First-principles data

gas-phase protolysis Co(tmeda)Cl2 + CH3OH → Co(tmeda)(CH3O)Cl + HCl, tmeda: tetramethylethylenediamine
functional: ωB97X-D3(BJ)
reacting Co-Cl bond length in reactant 1: 2.21 angstrom
Mayer bond order in reactant 1 of the Co–Cl bond involved in the reaction: 0.85
Hirshfeld charge of Co in the first reactant: 0.26 e
length of the hydrogen–oxygen bond that reacts in the second reactant: 0.96 angstrom
Mayer bond order in reactant 2 of the H–O bond involved in the reaction: 0.98

gas-phase ligand exchange CoCp2 + AlCl3 → CoCpCl + AlCpCl2
functional: ωB97X-D3(BJ)
distance between the newly bonded Co and Cl atoms in the first product: 2.13 angstrom
Mayer bond order (MBO) of the newly formed Co–Cl bond in the first product: 1.04
Hirshfeld partial charge on the Co atom of the first product: 0.32 e
new Al–C bond length in the second product: 2.19 angstrom
second-product Mayer bond order for the newly created Al–C bond: 2.18
Hirshfeld partial charge q(Al) in the second product: 0.46 e